Calculated properties

According to DFT-r2SCAN, the Al4Ag8Sr (310) surface (#139) has a surface energy of 1.06 J/m2.

According to r²SCAN+rVV10, the PbGaZnSb3 (101) surface (#44) has a surface energy of 0.56 J/m2.

According to r²SCAN+rVV10, the Bi3OTe3 (12-31) surface (#176) has a surface energy of 0.40 J/m2.

According to DFT-r2SCAN, the Sc6SiS5 (131) surface (#12) has a surface energy of 0.69 J/m2.

According to DFT-r2SCAN, the AlRuCoTi (111) surface (#216) (NSP calculation) (remark: may be polar) has a surface energy of 3.30 J/m2.

According to DFT-r2SCAN, the Zr5Tm (11-21) surface (#189) has a surface energy of 1.65 J/m2.

According to DFT-r2SCAN, the PtRb2C2 (21-30) surface (#164) has a surface energy of 0.36 J/m2.

At the DFT-r2SCAN level, the MoMgBa2O6 (100) surface (#225) shows a surface energy of 1.17 J/m2.

According to r²SCAN+rVV10, the Zn2CaSb2 (10-12) surface (#164) has a surface energy of 0.62 J/m2.

According to DFT-r2SCAN, the SnFe5 (001) surface (#12) has a surface energy of 1.85 J/m2.

According to DFT-r2SCAN, the Sc2CaSe4 (001) surface (#10) has a surface energy of 0.59 J/m2.

According to DFT-r2SCAN, the Zn7Ta6 (01-12) surface (#166) has a surface energy of 2.39 J/m2.

At the DFT-r2SCAN level, the Ni6VGe (113) surface (#123) (NSP calculation) shows a surface energy of 2.06 J/m2.

At the DFT-r2SCAN level, the SrLiP (10-10) surface (#194) shows a surface energy of 0.69 J/m2.

At the r²SCAN+rVV10 level, the (102) surface of As4S4 (C2/c) shows a surface energy of 0.19 J/m2.

At the r²SCAN+rVV10 level, the GaCdSbS (01-15) surface (#160) (remark: may be polar) shows a surface energy of 0.77 J/m2.

At the DFT-r2SCAN level, the CdMg2SeS2 (110) surface (#36) shows a surface energy of 0.50 J/m2.

According to DFT-r2SCAN, the In2SrP2 (10-11) surface (#194) (remark: may be polar) has a surface energy of 0.81 J/m2.

At the DFT-r2SCAN level, the Ca2SbH (110) surface (#129) shows a surface energy of 0.61 J/m2.

According to DFT-r2SCAN, the (130) surface of Ti2GeSi3 (C2221) has a surface energy of 1.70 J/m2.

At the r²SCAN+rVV10 level, the BiPb2La4 (112) surface (#122) shows a surface energy of 0.99 J/m2.

According to DFT-r2SCAN, the Al3TaZr4 (112) surface (#140) has a surface energy of 2.06 J/m2.

At the DFT-r2SCAN level, the IrMn3 (20-21) surface (#194) shows a surface energy of 1.90 J/m2.

At the DFT-r2SCAN level, the (110) surface of Sr3LaMn2O8 (Amm2) shows a surface energy of 1.11 J/m2.